First-principles data

According to PET-OMat-S (machine-learned potential), Ge substituting for Al in InGa2AlO6 (R3) (1 in 4) has a substitution energy of 4.26 eV.
At the PBE level, orthorhombic PtSi(010) surface (Pnma) (3.6 Å film) shows a work function of 5.01 eV. When PtSi (Pnma) is measured, the work function is 4.97 eV.
According to PBE, Mg2Mn2N (P4/mmm) (remark: not the ground state) has a density of states within about 0.4 eV of the Fermi level of 0.682 states/eV per atom, a spin polarisation near the Fermi level of -24.75 % and a largest spin moment on one atom of 3.617 μB.
At the PBEsol level, GaAlPSb (Pmm2) shows a lattice constant a of 4.091 Å, a lattice constant b of 4.097 Å and a lattice constant c of 5.807 Å.
According to PBEsol, Mn₂FeNi(110) surface (P4mm) (3.5 Å film) has a net moment of 2.75 μB/atom.
According to PBE0@PBE, a freestanding sheet of CdI2-type HfSe₂ (4 layers) has an ionization energy of 6.25 eV.
At the PBEsol level, Na4Pd3AuPb4 (C222) shows a volume of 22.4 Å³/atom.
At the MACE-MPA-0 (machine-learned potential) level, vanadium incorporated on the Hf sublattice in HfZrTi₂N₄ (Cmmm) (1 in 4) shows a substitution energy of 1.52 eV.
At the PBE level, a neutral Cu interstitial in HfWO4 (P4/mmm) (24-atom cell, from the pure elements) shows a defect formation energy of 4.84 eV.
According to RPBE+D3, Cd incorporated on the Ag sublattice in LaAg₂ (Imma) (1 in 16) (remark: doubtful: it includes the strain energy of another functional's geometry) has a substitution energy of -0.02 eV.
According to PBE, body-centered cubic V(311) surface (6.8 Å film) has a work function of 3.80 eV. Measurements on V (bcc, Im-3m) find a work function of 4.3 eV (photoelectric emission).
At the rev-vdW-DF2 level, the neutral Se vacancy in PdSeS (P2₁/c) (24-atom cell, from the pure elements) shows a defect formation energy of 1.52 eV.
At the vdW-DF level, cristobalite-type GeO₂(001) surface (P4₁2₁2) (10.8 Å film) (remark: doubtful: it includes the strain energy of another functional's geometry) shows a surface energy of 1.36 J/m2.
At the PBEsol level, InGaN₂(11-20) surface (R3m) (8.4 Å film) shows a surface energy of 1.45 J/m2.
According to PBEsol, Mg2Cd3In3 (P1) has a volume of 22.2 Å³/atom.
According to PBE0, SbI3Cl5F3 (P1) has a calculated band gap of 3.23 eV.